Calculated properties

- orthorhombic CdLiKTe2 (Pnma, no. 62), temperature: 300, mass of: Li, mass: 63.5: Boltzmann equation in PET-MAD, on a structure that the potential relaxed and DFT didn't, with Li's mass set to 63.5 wave-like tunneling fraction of κL at 300 K from the Boltzmann transport equation with a machine learning potential and one element's atomic mass altered 25.95 %, MLP-BTE ratio of four-phonon to total scattering for heat-conducting modes at T = 300 K, with the mass of one atomic species altered 14.2 %, mean free path above which phonons carry half of the heat at 300 K (Boltzmann transport equation, machine-learned potential, altered mass for one element) 5.4 nm, κL along a at 300 K (MLIP + BTE, one element's mass changed) 0.39 W m⁻¹ K⁻¹, BTE-calculated LTC along the b axis at 300 K using a machine-learned force field with one element assigned a different mass 0.67 W m⁻¹ K⁻¹, c-axis lattice thermal conductivity κl at T = 300 K from Boltzmann transport with a machine-learning force field (MLFF) and a modified mass for one atomic species 0.46 W m⁻¹ K⁻¹
- tetragonal ordered MgSe0.5S0.5 (P-4m2, no. 115), temperature: 300, mass of: Mg, mass: 45.0: Boltzmann equation in PET-MAD, on a structure that the potential relaxed and DFT didn't, with Mg's mass set to 45 wave-like tunneling fraction of κL at 300 K from the Boltzmann transport equation with a machine learning potential and one element's atomic mass altered 0.36 %, MLP-BTE ratio of four-phonon to total scattering for heat-conducting modes at T = 300 K, with the mass of one atomic species altered 9.8 %, mean free path above which phonons carry half of the heat at 300 K (Boltzmann transport equation, machine-learned potential, altered mass for one element) 72.5 nm, κL along a at 300 K (MLIP + BTE, one element's mass changed) 18.50 W m⁻¹ K⁻¹, BTE-calculated LTC along the b axis at 300 K using a machine-learned force field with one element assigned a different mass 18.50 W m⁻¹ K⁻¹, c-axis lattice thermal conductivity κl at T = 300 K from Boltzmann transport with a machine-learning force field (MLFF) and a modified mass for one atomic species 15.16 W m⁻¹ K⁻¹
- La2Mn2O7 (Fd-3m), temperature: 300, mass of: La, mass: 175.0: Boltzmann equation in PET-OMat, on a structure that the potential relaxed and DFT didn't, with La's mass set to 175 wave-like tunneling fraction of κL at 300 K from the Boltzmann transport equation with a machine learning potential and one element's atomic mass altered 11.47 %, MLP-BTE ratio of four-phonon to total scattering for heat-conducting modes at T = 300 K, with the mass of one atomic species altered 8.7 %, mean free path above which phonons carry half of the heat at 300 K (Boltzmann transport equation, machine-learned potential, altered mass for one element) 22.3 nm, κL along a at 300 K (MLIP + BTE, one element's mass changed) 4.67 W m⁻¹ K⁻¹, BTE-calculated LTC along the b axis at 300 K using a machine-learned force field with one element assigned a different mass 4.67 W m⁻¹ K⁻¹, c-axis lattice thermal conductivity κl at T = 300 K from Boltzmann transport with a machine-learning force field (MLFF) and a modified mass for one atomic species 4.67 W m⁻¹ K⁻¹
- trigonal HgAs2O6 (P-31m, no. 162), temperature: 300, grain: 50, mass of: Hg, mass: 24.0: Boltzmann equation in PET-MAD, on a structure that the potential relaxed and DFT didn't, with Hg's mass set to 24 wave-like tunneling fraction of κL at 300 K from the Boltzmann transport equation with a machine learning potential and one element's atomic mass altered 2.75 %, MLP-BTE ratio of four-phonon to total scattering for heat-conducting modes at T = 300 K, with the mass of one atomic species altered 4.8 %, mean free path above which phonons carry half of the heat at 300 K (Boltzmann transport equation, machine-learned potential, altered mass for one element) 26.6 nm, κL along a at 300 K (MLIP + BTE, one element's mass changed) 17.85 W m⁻¹ K⁻¹, BTE-calculated LTC along the b axis at 300 K using a machine-learned force field with one element assigned a different mass 17.85 W m⁻¹ K⁻¹, c-axis lattice thermal conductivity κl at T = 300 K from Boltzmann transport with a machine-learning force field (MLFF) and a modified mass for one atomic species 5.44 W m⁻¹ K⁻¹
- monoclinic Al2AuRbTe4 (C2/c, no. 15), temperature: 300, mass of: Rb, mass: 39.1: Boltzmann equation in PET-MAD, on a structure that the potential relaxed and DFT didn't, with Rb's mass set to 39.1 wave-like tunneling fraction of κL at 300 K from the Boltzmann transport equation with a machine learning potential and one element's atomic mass altered 47.05 %, MLP-BTE ratio of four-phonon to total scattering for heat-conducting modes at T = 300 K, with the mass of one atomic species altered 12.7 %, mean free path above which phonons carry half of the heat at 300 K (Boltzmann transport equation, machine-learned potential, altered mass for one element) 14.6 nm, κL along a at 300 K (MLIP + BTE, one element's mass changed) 0.30 W m⁻¹ K⁻¹, BTE-calculated LTC along the b axis at 300 K using a machine-learned force field with one element assigned a different mass 0.22 W m⁻¹ K⁻¹, c-axis lattice thermal conductivity κl at T = 300 K from Boltzmann transport with a machine-learning force field (MLFF) and a modified mass for one atomic species 0.25 W m⁻¹ K⁻¹
- orthorhombic TiMnBiO5 (Pbam, no. 55), temperature: 300, mass of: Ti, mass: 178.5: Boltzmann equation in PET-OMat, on a structure that the potential relaxed and DFT didn't, with Ti's mass set to 178.5 wave-like tunneling fraction of κL at 300 K from the Boltzmann transport equation with a machine learning potential and one element's atomic mass altered 35.17 %, MLP-BTE ratio of four-phonon to total scattering for heat-conducting modes at T = 300 K, with the mass of one atomic species altered 14.9 %, mean free path above which phonons carry half of the heat at 300 K (Boltzmann transport equation, machine-learned potential, altered mass for one element) 3.1 nm, κL along a at 300 K (MLIP + BTE, one element's mass changed) 1.58 W m⁻¹ K⁻¹, BTE-calculated LTC along the b axis at 300 K using a machine-learned force field with one element assigned a different mass 1.48 W m⁻¹ K⁻¹, c-axis lattice thermal conductivity κl at T = 300 K from Boltzmann transport with a machine-learning force field (MLFF) and a modified mass for one atomic species 2.03 W m⁻¹ K⁻¹
- tetragonal SnCdAs2 (I-42d, no. 122), temperature: 300, grain: 50, mass of: Sn, mass: 72.6: Boltzmann equation in PET-MAD, on a structure that the potential relaxed and DFT didn't, with Sn's mass set to 72.6 wave-like tunneling fraction of κL at 300 K from the Boltzmann transport equation with a machine learning potential and one element's atomic mass altered 1.47 %, MLP-BTE ratio of four-phonon to total scattering for heat-conducting modes at T = 300 K, with the mass of one atomic species altered 13.4 %, mean free path above which phonons carry half of the heat at 300 K (Boltzmann transport equation, machine-learned potential, altered mass for one element) 333.2 nm, κL along a at 300 K (MLIP + BTE, one element's mass changed) 8.90 W m⁻¹ K⁻¹, BTE-calculated LTC along the b axis at 300 K using a machine-learned force field with one element assigned a different mass 8.90 W m⁻¹ K⁻¹, c-axis lattice thermal conductivity κl at T = 300 K from Boltzmann transport with a machine-learning force field (MLFF) and a modified mass for one atomic species 9.07 W m⁻¹ K⁻¹
- Ca2SF2 (P-3m1), temperature: 300, mass of: S, mass: 128.0: Boltzmann equation in PET-MAD, on a structure that the potential relaxed and DFT didn't, with S's mass set to 128 wave-like tunneling fraction of κL at 300 K from the Boltzmann transport equation with a machine learning potential and one element's atomic mass altered 11.62 %, MLP-BTE ratio of four-phonon to total scattering for heat-conducting modes at T = 300 K, with the mass of one atomic species altered 4.9 %, mean free path above which phonons carry half of the heat at 300 K (Boltzmann transport equation, machine-learned potential, altered mass for one element) 17.4 nm, κL along a at 300 K (MLIP + BTE, one element's mass changed) 3.82 W m⁻¹ K⁻¹, BTE-calculated LTC along the b axis at 300 K using a machine-learned force field with one element assigned a different mass 3.82 W m⁻¹ K⁻¹, c-axis lattice thermal conductivity κl at T = 300 K from Boltzmann transport with a machine-learning force field (MLFF) and a modified mass for one atomic species 2.77 W m⁻¹ K⁻¹
- monoclinic AlGaO3 (C2/m, no. 12), temperature: 300, mass of: Al, mass: 58.9: Boltzmann equation in PET-MAD, on a structure that the potential relaxed and DFT didn't, with Al's mass set to 58.9 wave-like tunneling fraction of κL at 300 K from the Boltzmann transport equation with a machine learning potential and one element's atomic mass altered 1.34 %, MLP-BTE ratio of four-phonon to total scattering for heat-conducting modes at T = 300 K, with the mass of one atomic species altered 4.0 %, mean free path above which phonons carry half of the heat at 300 K (Boltzmann transport equation, machine-learned potential, altered mass for one element) 67.5 nm, κL along a at 300 K (MLIP + BTE, one element's mass changed) 17.74 W m⁻¹ K⁻¹, BTE-calculated LTC along the b axis at 300 K using a machine-learned force field with one element assigned a different mass 27.52 W m⁻¹ K⁻¹, c-axis lattice thermal conductivity κl at T = 300 K from Boltzmann transport with a machine-learning force field (MLFF) and a modified mass for one atomic species 21.74 W m⁻¹ K⁻¹
- trigonal GaZn2CsSiAs2S2 (P3m1, no. 156), temperature: 300, mass of: Cs, mass: 39.1: Boltzmann equation in PET-MAD, on a structure that the potential relaxed and DFT didn't, with Cs's mass set to 39.1 wave-like tunneling fraction of κL at 300 K from the Boltzmann transport equation with a machine learning potential and one element's atomic mass altered 1.53 %, MLP-BTE ratio of four-phonon to total scattering for heat-conducting modes at T = 300 K, with the mass of one atomic species altered 7.3 %, mean free path above which phonons carry half of the heat at 300 K (Boltzmann transport equation, machine-learned potential, altered mass for one element) 40.1 nm, κL along a at 300 K (MLIP + BTE, one element's mass changed) 9.03 W m⁻¹ K⁻¹, BTE-calculated LTC along the b axis at 300 K using a machine-learned force field with one element assigned a different mass 9.03 W m⁻¹ K⁻¹, c-axis lattice thermal conductivity κl at T = 300 K from Boltzmann transport with a machine-learning force field (MLFF) and a modified mass for one atomic species 3.72 W m⁻¹ K⁻¹
- monoclinic Ca2SiO4 (P21/c, no. 14), temperature: 300, mass of: Ca, mass: 173.0: Boltzmann equation in PET-MAD, on a structure that the potential relaxed and DFT didn't, with Ca's mass set to 173 wave-like tunneling fraction of κL at 300 K from the Boltzmann transport equation with a machine learning potential and one element's atomic mass altered 18.45 %, MLP-BTE ratio of four-phonon to total scattering for heat-conducting modes at T = 300 K, with the mass of one atomic species altered 7.8 %, mean free path above which phonons carry half of the heat at 300 K (Boltzmann transport equation, machine-learned potential, altered mass for one element) 16.7 nm, κL along a at 300 K (MLIP + BTE, one element's mass changed) 1.90 W m⁻¹ K⁻¹, BTE-calculated LTC along the b axis at 300 K using a machine-learned force field with one element assigned a different mass 2.13 W m⁻¹ K⁻¹, c-axis lattice thermal conductivity κl at T = 300 K from Boltzmann transport with a machine-learning force field (MLFF) and a modified mass for one atomic species 1.77 W m⁻¹ K⁻¹